{"formula": "hexagonal BaGeSi₃O₉", "sg": "P6̄c2, No. 188", "case": "at 600 K", "xc": "DFT (r2SCAN)", "a-axis lattice thermal conductivity [W/m-K]": 2.0, "lattice thermal conductivity along the b axis [W/m-K]": 2.0, "c-axis phonon thermal conductivity k_ph [W/m-K]": 3.7}
{"formula": "orthorhombic SrLaCuTe₂S", "sg": "Cmcm, No. 63", "case": "electrons as charge carriers", "xc": "HSE06 + SOC", "Seebeck coefficient (1e+18 cm⁻³ doping, 600 K) [μV/K]": -498, "Seebeck coefficient (1e+19 cm⁻³ doping, 600 K) [μV/K]": -303, "Seebeck coefficient (1e+20 cm⁻³ doping, 600 K) [μV/K]": -127}